Q: What does PBE0-D3(BJ) give for gaseous RhBr2?
A: The central-atom-to-ligand Rh-Br distance is 2.334 angstrom, the intrinsic atomic orbital (IAO) charge of the central Rh atom is 0.76 e and the net Bader charge on the Rh center is 0.77 e.